| Crystal | Space group | System | experiment | Method | Remark | Result |
|---|---|---|---|---|---|---|
| Ni7GeSi6 | P4/mmm | - | - | MACE-MPA-0 (machine-learned potential) | - | V/N 11.6 A^3/atom |
| MgCdS2 | P3m1 | - | - | r²SCAN | - | computed minimum direct band gap 2.494 eV |
| CrTi3C4 | Cmmm | - | - | GGA-PBEsol | - | net spin moment 0.09 μB/atom |
| NiPd3Ti2Ge3 | Amm2 | biaxial ε∥ = -0.75%, (001) plane | - | r²SCAN | - | near-Fermi-level density of states (DOS, window half-width ≈ 0.2 eV) 0.855 states/eV per atom; total energy per atom referenced to zero strain 1.379 meV atom⁻¹; average in-plane normal stress (+ tensile, − compressive) -1.789 GPa |
| VIr3 | I4/mmm | - | - | r²SCAN | - | near-Fermi-level density of states (DOS, window half-width ≈ 0.2 eV) 0.684 states/eV per atom; average Fermi velocity 4.297 10⁵ m/s; Hill-averaged shear modulus GH 207.6 GPa; isotropic Young's modulus in the Voigt–Reuss–Hill (VRH) scheme 518.4 GPa; second-order elastic constant C11 531.3 GPa; second-order elastic constant C12 271.1 GPa |
| Pb2TaO4 | I4/mmm | - | - | MACE-MPA-0 (machine-learned potential) | - | V/N 15.9 A^3/atom |
| Mo2CuZnO8 | P-1 | external pressure of 8 GPa | - | PBEsol+DMFT | - | computed energy gap 1.90 eV |
| Al3Ra2BaSi3H3 | R3 | - | - | LAK | doubtful: it includes the strain energy of another functional's geometry | formation energy per atom -0.42 eV per atom |
| baddeleyite-type TiO2 | P21/c | - | TiO2 (anatase, I41/amd): hole mass = 0.8 m_e | GGA-PBEsol | doubtful | reciprocal of the direction-averaged inverse hole effective mass 1.487 m0 |
| Fe6VNb | P-6m2 | - | - | r²SCAN | doubtful: it relaxed to a cell whose proportions differ from the given one's by over 8% | net spin moment 1.38 μB/atom |
| NiCe | R-3m | - | - | HSEsol+SOC | - | V/N 17.2 A^3/atom |
| Al2La4O | I4/mmm | lattice parameters set to La4Ga2O values | - | HSE | - | computed energy gap 0.00 eV |
| SnCu3 | P6_3/mmc | biaxially strained by +2.4% in the (11-20) plane, cell otherwise fixed | - | r²SCAN | - | optical reflectance for 589 nm light 65.79 %; refractive index at a wavelength of 589 nm 2.745; Im(ñ) at 589 nm 4.251; refractive index at a wavelength of 193 nm 1.120; Im(ñ) at 193 nm 2.065 |
| BeLi2SiTe4 | P1 | - | - | r²SCAN | - | electron effective mass m* 0.72 m0 |
| Be3Hg2Se3Te2 | Cm | -2% [010] uniaxial strain | - | GGA-PBEsol | - | reciprocal of the direction-averaged inverse hole effective mass 0.324 m0; total energy per atom referenced to zero strain 2.123 meV atom⁻¹; σ (uniaxial, tension positive) -1.471 GPa |
| Ga5CoDy | P4/mmm | - | - | GGA-PBEsol | - | near-Fermi-level density of states (DOS, window half-width ≈ 0.2 eV) 0.964 states/eV per atom; spin polarisation near the Fermi level -70.01 %; largest local spin magnetic moment μ_spin 4.636 μ_B |